Simulation summary

When substitutional C on an O site with added H near the amorphous Al$_{2}$O$_{3}$/amorphous In$_{3}$GaZn$_{2}$O$_{8}$ interface (a-In$_{3}$GaZn$_{2}$O$_{8}$ side of interface 1, d = 5.3 Å) is calculated with r²SCAN (remark: one site in one model; includes a wider rearrangement of the stack; the passivant doesn't stay bonded at the defect; an unsure charge correction; its depth differs with its charge; not checked against measurements), the energy gain on capture of a free H atom (positive if bound) without change of the charge state +5 is 5.63 eV.
We ran HSE06 on a missing O atom with added H near the Al$_{2}$O$_{3}$-on-Ga-terminated-GaAs(001) interface (0.1 Å into the amorphous Al2O3 from interface 1, the upper cation-terminated (001) face of GaAs against Al2O3) (remark: one site in one model; includes a wider rearrangement of the stack; not checked against measurements) and found that its energy gain on capture of a free H atom (positive if bound) without change of the charge state +1 is 2.15 eV and its energy gain on capture of a free H atom (positive if bound) without change of the charge state 0 is 1.59 eV.
We ran HISS on V_S + H near the interface of amorphous SiO$_{2}$ on single-layer MoS$_{2}$ (defect depth 1.5 Å from interface 1, host monolayer MoS$_{2}$) (remark: one site in one model; a nearby site is lower; a lower state of another sort isn't counted; includes a wider rearrangement of the stack; not checked against measurements) and found that its energy gain on capture of a free H atom (positive if bound) without change of the charge state -2 is 2.26 eV and its ΔE$_{b}$ (positive if bound) vs. a free H atom, E$_{F}$ = E$_{c}$ of monolayer MoS$_{2}$ is 2.77 eV.
When oxygen-vacancy–hydrogen complex near the interface of an amorphous La$_{2}$O$_{3}$ film on amorphous SiO$_{2}$ (a-La$_{2}$O$_{3}$ side of interface 1, d = 0.5 Å) is calculated with HSE06 (remark: one site in one model; the defect moves or rebonds away from this site; a lower state of another sort isn't counted; a lower structure may be missing; the passivant doesn't stay bonded at the defect; a nearby site is lower; includes a wider rearrangement of the stack; an unsure charge correction; not checked against measurements), the binding energy of H relative to a free H atom (positive if bound), Fermi level at the VBM of amorphous La$_{2}$O$_{3}$ is 5.61 eV.
When N_Si–H complex near the SiO$_{2}$/Si(001) interface (model 3) (a-SiO$_{2}$ side of interface 1, d = 0.8 Å) is calculated with HSE06 (remark: one site in one model; includes a wider rearrangement of the stack; its rebonding leaves an atom further out short of a bond; the passivant doesn't stay bonded at the defect; its depth differs with its charge; not checked against measurements), the energy gain on capture of a free H atom (positive if bound) without change of the charge state +1 is 1.09 eV.
We ran r²SCAN on oxygen-vacancy–hydrogen complex near the interface of an amorphous Al$_{2}$O$_{3}$ film on amorphous SiO$_{2}$ (a-Al$_{2}$O$_{3}$ side of interface 1, d = 2.6 Å) (remark: one site in one model; includes a wider rearrangement of the stack; a lower structure may be missing; the passivant doesn't stay bonded at the defect; not checked against measurements) and found that its energy gain on capture of a free H atom (positive if bound) without change of the charge state +2 is 0.38 eV.
We ran HISS on substitutional C on an O site with added H near the amorphous HfO$_{2}$/amorphous InGaZnO$_{4}$ interface (a-InGaZnO$_{4}$ side of interface 1, d = 3.1 Å) (remark: one site in one model; includes a wider rearrangement of the stack; its depth differs with its charge; the passivant doesn't stay bonded at the defect; not checked against measurements) and found that its energy gain on capture of a free H atom (positive if bound) without change of the charge state +4 is 2.13 eV and its energy gain on capture of a free H atom (positive if bound) without change of the charge state +3 is 2.94 eV.
When N on O's site with added H near the interface of amorphous HfO2 on amorphous In2O3 (0.6 Å into the amorphous In2O3 from interface 1) is calculated with HISS (remark: one site in one model; includes a wider rearrangement of the stack; the passivant doesn't stay bonded at the defect; not checked against measurements), the energy gain on capture of a free H atom (positive if bound) without change of the charge state +3 is 3.45 eV.
We ran HSE06 on an O vacancy with added H near the interface of amorphous HfO2 on amorphous SiO2 (0.8 Å into the amorphous SiO2 from interface 1) (remark: one site in one model; includes a wider rearrangement of the stack; not checked against measurements) and found that its energy gain on capture of a free H atom (positive if bound) without change of the charge state -1 is 4.32 eV.
We ran HISS on Sn on Ga's site with added H near the interface of amorphous SiO2 on β-Ga2O3(-201) (depth 2.6 Å in β-Ga$_{2}$O$_{3}$ (from interface 1)) (remark: one site in one model; includes a wider rearrangement of the stack; not checked against measurements) and found that its binding energy (positive if bound) relative to a free H atom (Fermi level at the CBM of β-Ga2O3) is 2.26 eV.
When oxygen-vacancy–hydrogen complex near the interface of an amorphous ZrO$_{2}$ film on amorphous Al$_{2}$O$_{3}$ (a-Al$_{2}$O$_{3}$ side of interface 1, d = 1.9 Å) is calculated with HISS (remark: one site in one model; a lower structure may be missing; the passivant doesn't stay bonded at the defect; not checked against measurements), the energy gain on capture of a free H atom (positive if bound) without change of the charge state +2 is -0.31 eV.
We ran HISS on N on Si's site with added H near the interface of SiO2 on Si0.75Ge0.25(001) strained to Si (8.1 Å into the Si0.75Ge0.25 from interface 1) (remark: one site in one model; the passivant doesn't stay bonded at the defect; not checked against measurements) and found that its energy gain on capture of a free H atom (positive if bound) without change of the charge state 0 is 2.82 eV, its E$_{b}$ vs. free H atom (E$_{F}$ = E$_{V}$ of Si$_{0.75}$Ge$_{0.25}$, positive when bound) is 2.61 eV, its energy cost of removing the bound H as a free atom with E$_{F}$ at mid-gap of Si$_{0.75}$Ge$_{0.25}$ is 2.82 eV and its energy gain on capture of a neutral H atom from vacuum (Fermi level at the Si$_{0.75}$Ge$_{0.25}$ conduction-band minimum, positive if exothermic) is 2.53 eV.
When an O vacancy near the HfO$_{2}$-on-Ge(001) interface after H addition to the defect (0.4 Å deep in a-HfO$_{2}$ from interface 1 (top (001) surface of Ge)) is calculated with HISS (remark: one site in one model; the passivant doesn't stay bonded at the defect; includes a wider rearrangement of the stack; not checked against measurements), the binding energy relative to an isolated H atom with the Fermi level at Ge midgap (positive = bound) is 3.51 eV and the binding energy E$_{b}$ with respect to a free H atom (E$_{F}$ at the Ge CBM, E$_{b}$ > 0 if bound) is 3.05 eV.
We ran HSE06 on a Ga vacancy with added H near the interface of amorphous SiO2 on amorphous InGaZnO4 (model 2) (a-InGaZnO$_{4}$ side of interface 1, d = 2.4 Å) (remark: one site in one model; the defect moves or rebonds away from this site; includes a wider rearrangement of the stack; the carrier is trapped on other atoms nearby; its depth differs with its charge; not checked against measurements) and found that its energy gain on capture of a free H atom (positive if bound) without change of the charge state -2 is 4.59 eV.
We ran HISS on an O dangling bond (backed by one Si) with added H near the interface of SiO2 on 3C-SiC(001) (a-SiO$_{2}$ side of interface 1, d = 3.6 Å) (remark: one site in one model; a lower structure may be missing; the same calculation in HSE06 missed its lab check) and found that its energy gain on capture of a free H atom (positive if bound) without change of the charge state 0 is 5.56 eV, its binding energy (positive if bound) relative to a free H atom (Fermi level at the VBM of 3C-SiC) is 5.56 eV and its binding energy (positive if bound) relative to a free H atom (Fermi level at mid-gap of 3C-SiC) is 5.56 eV.
When As at the Si site with added H near the interface of a HfO$_{2}$/SiO$_{2}$ bilayer on Si$_{0.75}$Ge$_{0.25}$(001) strained to match Si (d = 3.1 Å into Si$_{0.75}$Ge$_{0.25}$, measured from interface 1 (SiO$_{2}$ on the upper (001) face of Si$_{0.75}$Ge$_{0.25}$)) is calculated with HSE06 (remark: one site in one model; not checked against measurements), the energy gain on capture of a free H atom (positive if bound) without change of the charge state +1 is 0.83 eV.
When O on N's site with added H near the interface of Si3N4 on the polar faces of GaN (1.4 Å into the GaN from its (0001) gallium-face interface with Si$_{3}$N$_{4}$ (interface 1)) is calculated with HSE06 (remark: one site in one model; not checked against measurements), the energy gain on capture of a neutral H atom from vacuum (Fermi level at the GaN conduction-band minimum, positive if exothermic) is 2.26 eV.
When C on O's site with added H near the interface of amorphous Al2O3 on amorphous InGaZnO4 (6.9 Å into the amorphous InGaZnO4 from interface 1) is calculated with r²SCAN (remark: one site in one model; includes a wider rearrangement of the stack; an unsure charge correction; not checked against measurements), the energy gain on capture of a free H atom (positive if bound) without change of the charge state +5 is 3.60 eV.
When Si on Ga's site with added H near the interface of Si3N4 on the polar faces of Al0.25Ga0.75N (depth 3.2 Å in Al$_{0.25}$Ga$_{0.75}$N from interface 1 between metal-polar (0001) Al$_{0.25}$Ga$_{0.75}$N and Si$_{3}$N$_{4}$) is calculated with r²SCAN (remark: one site in one model; the passivant doesn't stay bonded at the defect; not checked against measurements), the E$_{b}$ vs. free H atom (E$_{F}$ = E$_{V}$ of Al$_{0.25}$Ga$_{0.75}$N, positive when bound) is 2.90 eV and the energy cost of removing the bound H as a free atom with E$_{F}$ at mid-gap of Al$_{0.25}$Ga$_{0.75}$N is 1.45 eV.
We ran HISS on an O vacancy with added H near the interface of orthorhombic Hf$_{0.5}$Zr$_{0.5}$O$_{2}$(100) on amorphous SiO$_{2}$ (at a depth of 3.0 Å in orthorhombic Hf$_{0.5}$Zr$_{0.5}$O$_{2}$, measured from interface 1) (remark: one site in one model; a nearby site is lower; a lower state of another sort isn't counted; the passivant doesn't stay bonded at the defect; not checked against measurements) and found that its energy gain on capture of a free H atom (positive if bound) without change of the charge state +2 is 0.85 eV.